formula; symmetry; method; result
ZnGa3Al4; Imm2; PET-OMAD-S (machine-learned potential); "G_H 15.47 GPa; Hill Young's modulus E_H 43.00 GPa; Poisson's ratio ν_H in the Hill approximation 0.390; polycrystalline P-wave velocity 4.271 km s⁻¹; polycrystalline transverse sound velocity 1.817 km s⁻¹; elastic-constant Debye temperature T_D 238.1 K"
Al₅P₂As₃; I4̄m2, no. 119; MACE-MPA-0 (machine-learned potential); "G_H 38.49 GPa; Hill Young's modulus E_H 100.9 GPa; elastic stiffness coefficient c11 149.5 GPa; elastic stiffness coefficient c12 45.35 GPa; elastic stiffness coefficient c13 73.33 GPa; elastic stiffness coefficient c33 116.5 GPa"
ZnCdHg₃STe₄; Cm, no. 8; MACE-MPA-0 (machine-learned potential); "G_H 14.84 GPa; Hill Young's modulus E_H 39.28 GPa; maximum zone-centre phonon frequency ω_max of the modelled cell 234.6 cm⁻¹; mixing energy relative to Cd₂Hg₃STe₄ and Zn₂Hg₃STe₄ in the Cm structure 1.645 meV/atom; Poisson's ratio ν_H in the Hill approximation 0.323; polycrystalline P-wave velocity 2.937 km s⁻¹"
Ba6Se3TeS2; C2/m; MACE-MPA-0 (machine-learned potential); "G_H 22.97 GPa; Hill Young's modulus E_H 57.70 GPa; maximum zone-centre phonon frequency ω_max of the modelled cell 172.6 cm⁻¹; mixing energy relative to Ba₂SeTe and Ba₂SeS in the P4/mmm structure 1.012 meV/atom; Poisson's ratio ν_H in the Hill approximation 0.256; polycrystalline P-wave velocity 3.874 km s⁻¹"